Q: What does DFT-PBEsol give for YInSSe [R3m]?
A: The energy of formation is -1.34 eV/atom.

Q: What does PET-MAD-S 1.6 (machine-learned potential) give for Zr6Ti4CuAg [I4/mmm]?
A: The energy of formation is 0.01 eV/atom.

Task: estimate the PET-OMat-S (machine-learned potential) result for AgCu2Br4 [I-4].
Answer: energy of formation -0.46 eV/atom

Task: estimate the rSCAN result for Zr6PdSi2 [P-62m].
Answer: energy of formation -0.64 eV/atom

Q: What does DFT (LDA) give for CdNiOS [P4/nmm] (remark: doubtful: it includes the strain energy of another functional's geometry)?
A: The energy of formation is -0.61 eV/atom.

Q: What does DFT-PBEsol give for RbIF [I4/mmm]?
A: The energy of formation is -1.87 eV/atom.

Q: What does DFT (r2SCAN) give for Ti3Mo3IrCu [R3]?
A: The energy of formation is -0.28 eV/atom.

Task: estimate the DFT (LDA) result for Sc6Ga2O [Fm-3m].
Answer: energy of formation -1.13 eV/atom

Q: What does rMS-RPBEl give for BaSr5Mg2Ag4 [I4/mmm] (remark: doubtful: it includes the strain energy of another functional's geometry)?
A: The energy of formation is -0.12 eV/atom.

Task: estimate the DFT-PBEsol result for LaBiO2Br2 [P4mm].
Answer: energy of formation -2.19 eV/atom

Q: What does DFT (LDA) give for InGa2P3 [Cmc21] (remark: doubtful: it includes the strain energy of another functional's geometry)?
A: The energy of formation is -0.33 eV/atom.

Task: estimate the DFT (r2SCAN) result for B3Al2P4As [R3m].
Answer: energy of formation -0.24 eV/atom

Q: What does BEEF-vdW give for Ga2Sc2AlN5 [R3m]?
A: The energy of formation is -0.92 eV/atom.

Q: What does MS-PBEl give for KCaBr3 [R-3]?
A: The energy of formation is -2.04 eV/atom.

Task: estimate the DFT (LDA) result for Y3Pt2CuAl3 [P-62m] (remark: doubtful: it includes the strain energy of another functional's geometry).
Answer: energy of formation -0.92 eV/atom

Task: estimate the DFT (r2SCAN) result for B5P3AsSb [R3m].
Answer: energy of formation -0.14 eV/atom

Task: estimate the DFT-PBEsol result for YSc2AlInN5 [Cm].
Answer: energy of formation -1.31 eV/atom

Q: What does optB88-vdW give for Ti3In [P4/mmm]?
A: The energy of formation is -0.08 eV/atom.

Task: estimate the DFT (r2SCAN) result for NbV3Pd8 [C2/m].
Answer: energy of formation -0.32 eV/atom

Q: What does WC give for Ag7Si [Fm-3m]?
A: The energy of formation is 0.07 eV/atom.

Q: What does DFT (LDA) give for Ba3Fe2PbO9 [P-3m1] (remark: not the ground state; doubtful: it includes the strain energy of another functional's geometry)?
A: The energy of formation is -2.20 eV/atom.

Q: What does DFT-PBEsol give for InGa2AlP4 [P3m1]?
A: The energy of formation is -0.37 eV/atom.

Task: estimate the SG4 result for VPdSi2 [P4/mmm].
Answer: energy of formation -0.44 eV/atom

Q: What does DFT (LDA) give for Y2Ag2ZnHgGa4 [C222]?
A: The energy of formation is -0.47 eV/atom.

Task: estimate the optPBE-vdW result for CdPb2S3 [Immm] (remark: doubtful: it includes the strain energy of another functional's geometry).
Answer: energy of formation -0.66 eV/atom

Task: estimate the DFT (r2SCAN) result for AgAuTlBiCl6 [R3].
Answer: energy of formation -0.83 eV/atom

Task: estimate the optB88-vdW result for MoSeTe [P63mc] (remark: doubtful: it includes the strain energy of another functional's geometry).
Answer: energy of formation -0.26 eV/atom

Q: What does r2SCAN+rVV10 give for Ir2NiCoAl4 [Cmmm]?
A: The energy of formation is -0.80 eV/atom.

Q: What does RPA@r2SCAN give for Ta2NiAl3 [R-3m]?
A: The energy of formation is -0.46 eV/atom.

Q: What does DFT-PBEsol give for MgGa2S3Se [P1]?
A: The energy of formation is -0.88 eV/atom.

Q: What does SevenNet-0 (machine-learned potential) give for LiPbBr3 [P21/m]?
A: The energy of formation is -1.29 eV/atom.

Q: What does RPA@r2SCAN give for NiCu2Al [F-43m]?
A: The energy of formation is -0.24 eV/atom.